## amorphous AlF3 model, reaction Al(Me2amd)* + 2 F* → Al vacancy + AlF2(Me2amd)(g) (Me2amd = N,N'-dimethylacetamidinate) at a top Al atom (originally bonded to 5 F), 1.39 nm² slab cell
rev-vdW-DF2//r²SCAN+rVV10 results
remark: not checked against measurements; one site of one small amorphous model
etch product desorption energy: 3.32 eV

## chlorinated (-111) facet of m-HfO2 carrying 9.2 Cl per square nanometre, reaction Hf(Me2amd)* + 3 Cl* → Hf vacancy + HfCl3(Me2amd)(g) (Me2amd = N,N'-dimethylacetamidinate) at a top Hf atom (originally bonded to 4 O and 3 Cl), 1.31 nm² slab cell
rev-vdW-DF2//r²SCAN+rVV10 results
remark: not checked against measurements; includes the strain of a crowded layer; may include a rearrangement of the surface
etch product desorption energy: 1.83 eV

## clean α-Al2O3(0001) surface, reaction Al(dmae)3* + 3 H* (on O) → Al vacancy holding 3 H + Al(dmae)3(g) (dmae = 2-dimethylaminoethoxide) at a top Al atom (originally bonded to 3 O), 1.37 nm² slab cell
rev-vdW-DF2//r²SCAN+rVV10 results
remark: not checked against measurements; a state may be metastable; crowded by its periodic images
etch product desorption energy: 5.85 eV

## fluorinated wurtzite ZnO(10-10), with 11.9 F per nm², reaction Zn(acac)* + F* → Zn vacancy + ZnF(acac)(g) at a top Zn atom (originally bonded to 4 F and 1 O), 1.34 nm² cell
r²SCAN+rVV10 results
remark: not checked against measurements; the surface is metastable, as it has a lower form
etch product desorption energy: 3.02 eV

## fluorinated β-Ga2O3(010) with 11.6×10¹⁴ F/cm², reaction GaCl2* + F* → Ga vacancy + GaFCl2(g) at a top Ga atom (originally bonded to 3 F and 2 O), 1.37 nm² slab cell
RPBE//r²SCAN+rVV10 results
remark: not checked against measurements; a state may be metastable; the surface is metastable, as it has a lower form
etch product desorption energy: 1.58 eV

## HfF4(100) surface, reaction Hf(acac)3* + F* → Hf vacancy + HfF(acac)3(g) at a top Hf atom (originally bonded to 6 F), 1.52 nm² slab cell
r²SCAN+rVV10 results
remark: not checked against measurements; a state may be metastable
etch product desorption energy: 4.20 eV

## HfF4(100) surface, reaction Hf(PEt3)* + 4 F* → Hf vacancy + HfF4(PEt3)(g) at a top Hf atom (originally bonded to 6 F), 1.52 nm² slab cell
rev-vdW-DF2//r²SCAN+rVV10 results
remark: not checked against measurements
etch product desorption energy: 3.50 eV

## β-ZrF4(-111), reaction Zr(CH3)4* → Zr vacancy + Zr(CH3)4(g) at a top Zr atom (originally bonded to 6 F), 1.80 nm² cell
r²SCAN+rVV10 results
remark: not checked against measurements
etch product desorption energy: 0.70 eV